Simulation summary

1. hexagonal TaAs (P6_3/mmc): GGA-PBEsol electronic density of states near the Fermi level (within about 0.2 eV) 0.527 states/eV per atom, mean magnitude of the group velocity on the Fermi surface 4.872 10⁵ m/s
2. PbSrPBr (R3m), +1.5% uniaxial strain along [1-100]: rev-vdW-DF2 average electron effective mass 0.28 m_e
3. rhombohedral CdPb7Te8 (R3m): AM05 (remark: doubtful: it includes the strain energy of another functional's geometry) enthalpy of formation -0.21 eV atom⁻¹
4. Li2MgBeN2 (R3m): HSE (remark: doubtful: it includes the strain energy of another functional's geometry) enthalpy of formation -0.65 eV atom⁻¹
5. rhombohedral MgAlAsSe (R3m): BEEF-vdW enthalpy of formation -0.83 eV atom⁻¹
6. trigonal LaLuO3 (P3m1), under biaxial strain of +0.8% in the (11-20) plane: GGA-PBEsol elastic strain energy 0.703 meV/atom, half-trace of the in-plane stress tensor (compression negative) 1.150 GPa
7. tetragonal Na6PNbS8 (P-4m2): HSE V/N 40.4 A^3/atom
8. BiSb3P4Se4 (P1): rVV10 calculated density 4.835 g/cm3, average nearest-neighbor distance 2.414 Å, length of lattice vector a 6.375 Å, unit cell dimension b 7.504 Å, c-axis length 8.335 Å, mean first-shell distance at the Se site 2.331 Å
9. cubic Nb6AlPb (Pm-3): PET-MAD-S 1.6 (machine-learned potential) lowest q = 0 optical phonon frequency ν_opt (minus sign if imaginary) 89.23 cm⁻¹
10. rocksaline MgWN2, under biaxial strain of +1% in the (0001) plane: r²SCAN (remark: doubtful: two programs disagree under PBEsol) average electron effective mass 0.46 m_e
11. orthorhombic SnGe3Se3Te (Amm2): HSE length of lattice vector a 4.104 Å, unit cell dimension b 8.221 Å, c-axis length 11.86 Å, calculated density 5.819 g/cm3, average nearest-neighbor distance 2.682 Å, shortest Se nearest-neighbour distance 2.553 Å
12. tetragonal Mg2LaSi2 (P4/mmm): AM05 enthalpy of formation -0.50 eV atom⁻¹
13. Rh6CuNiAl4 (I4/mmm), -2.4% biaxial strain in the (001) plane: PET-OMat-S (machine-learned potential) elastic strain energy 13.19 meV/atom, half-trace of the in-plane stress tensor (compression negative) -6.483 GPa
14. monoclinic C2H4N2O2 (P2_1/c), at a pressure of 6 GPa: r2SCAN+D3(BJ) computed minimum direct band gap 3.569 eV
15. Fe3IrSi4 (R3): PBEsol+SOC magnetization M 0.14 μB per atom
16. trigonal Ce2STeH2 (P-3m1): SevenNet-l3i5 (machine-learned potential) enthalpy of formation -1.29 eV atom⁻¹
17. orthorhombic CTe2 (Cmce), at a pressure of 3 GPa: vdW-DF-C09 V/N 25.0 A^3/atom
18. CO2 (Pa-3): LDA computed minimum direct band gap 6.565 eV
19. trigonal In4Ga2Te3Se3 (P3m1), under biaxial strain of +2.4% in the (0001) plane: HSE06+D3 length of lattice vector a 4.191 Å, c-axis length 25.50 Å, calculated density 5.217 g/cm3, average nearest-neighbor distance 2.677 Å, shortest In nearest-neighbour distance 2.619 Å, longest In–neighbour distance in the first coordination sphere 2.807 Å
20. trigonal ZnS (P3m1), at a pressure of 2 GPa: HSE computed minimum direct band gap 3.402 eV; vs measured: ZnS (sphalerite, F-43m) at ambient pressure: band gap = 3.6 eV (at Γ)
21. rhombohedral BaSnScNbO6 (R3m): GGA-PBEsol computed minimum direct band gap 2.357 eV
22. Cs2NaScCl6 double perovskite (Fm-3m), under biaxial strain of -1% in the (001) plane: DD-r2SCANH computed minimum direct band gap 7.655 eV
23. CsMg3ZnPAs2 (Pmm2), -1.5% biaxial strain in the (010) plane: r2SCAN+rVV10 average electron effective mass 0.33 m_e
24. trigonal Pb2SnS2Te (P3m1): HSE computed band-gap energy 0.63 eV